DFT results

rock-salt MgSe (Fm-3m); r2SCAN meta-GGA; static k value 17.1
tetragonal Sr₂ZnTe₂F₂ (#115), +3.6% biaxial strain parallel to (100); r2SCAN meta-GGA; static k value 13.8